DFT results

Compound; Symmetry; Theory; Result
KCu2Se2; I4/mmm, No. 139; r2SCAN meta-GGA; formation energy -0.65 eV/atom
CaAl2As2O7; R32, No. 155; HSE06 hybrid DFT; calculated band gap 5.57 eV
CaLaCrMoO6; Pc; r2SCAN+U; "shear modulus 85 GPa; Young's modulus 220 GPa"
Fe3Co; P4/mmm, No. 123; r2SCAN meta-GGA; volume 11.5 Å³/atom